Simulation summary

Crystal	Symmetry	System	Theory	Remark	Result
IGZO	P2/m	complex of a vacancy on the O sublattice and substitutional N on the O site, cation-ordered cell, pair of O sites: 2 Ga + 2 Zn neighbours, average bond length 1.99 Å, and 2 Ga + 2 Zn neighbours, average bond length 1.99 Å, M = 1 μB at charge +2, M = 0 μB at charge +1, metastable structure in charge state +2	HSE06	the pair isn't bound at some charges	mass-weighted displacement ΔQ between the charge states (+2/+1) 2.59 amu^½ Å; largest displacement of an atom between the charge states (+2/+1) 0.15 Å
β-silicon nitride	P6<sub>3</sub>/m	Pt interstitial, spin-polarized, total moment 1 μB at charge state -1 and 0 μB at charge state -2	DD-r2SCAN	one charge is never the lowest (negative U)	mass-weighted displacement ΔQ between the charge states (-1/-2) 1.46 amu^½ Å; largest displacement of an atom between the charge states (-1/-2) 0.11 Å